Within DFT-PBEsol, Cd substituting for Ag (site 2 of 2) in MgAg2SnTe4 (I-4) (1 in 8) is found to have a theoretical maximum gap around the Fermi energy of 0.314 eV and a theoretical energy of the lowest unoccupied state relative to the highest occupied state of 0.000 eV.